DFT results

[HSE06 on r2SCAN geometries] amorphous In-Zn-O with In:Zn = 5:1, H atom (of a hydroxyl; nearest O at 0.970 and 2.03 Å; its O has In at 2.26 Å (which has 6 O), In at 2.38 Å (6 O), In at 2.46 Å (6 O)) at interstitial H (charge -1; as a hydroxyl; nearest metals In at 2.5 Å, In at 2.5 Å, In at 2.6 Å, In at 2.9 Å and In at 2.9 Å) (remark: such values missed their lab check, which had only other elements; a learned potential made the glass; the structure isn't a minimum in HSE06; it may ionize in a larger cell; metals trap two of the electrons, and in HSE06 such forms are almost never as stable as charge +1; includes a lasting rearrangement of the glass): quadrupolar coupling C_Q(²H) = 0.279 MHz, electric-field-gradient (EFG) asymmetry η = 0.03
[RPBE] a single Al adatom on Ir(111) under 1.5% of biaxial compression (remark: the same calculation in r2SCAN+rVV10 missed its lab check on metal adatoms): energy of adsorption from the free atom (negative for stable adsorption) = -3.821 eV